Computed values

## CHCCHCHCO* dissociation to CHCCHCHC* + O* at the (100) surface of iridium
rev-vdW-DF2 results
TS C···O distance (bond cleavage): 2.02 Å
ν_imag of the transition state (magnitude, slab frozen): 368 1/cm
net charge on the adsorbate at the saddle point (Bader partitioning): -1.13 e
ΔE_ZPE‡ for the forward reaction: -0.04 eV